Calculated properties

r2SCAN predicts that an O atom (bonded to 1 Ga and 2 Zn; 1.55 Å from the defect) at interstitial H (charge +1; as a hydroxyl; nearest metals Zn at 2.3 Å, Ga at 2.5 Å, In at 2.6 Å, Zn at 2.8 Å and In at 2.9 Å) in underdense amorphous InGaZnO<sub>4</sub> of density 5.53 g/cm³ (remark: such values missed their lab check; a learned potential made the glass) has an electric quadrupole coupling constant C_Q of the O-17 nucleus of 3.10 MHz and an electric field gradient asymmetry parameter of 0.64.